Calculated properties

Ni2GaAl [P4/mmm]
functional: r2SCAN
θD from the mean sound velocity: 437.4 K